Simulation summary

TiMoTe4 [P-6m2, #187]
functional: rev-vdW-DF2
lattice parameter along the a axis: 3.625 Å
lattice parameter c: 13.75 Å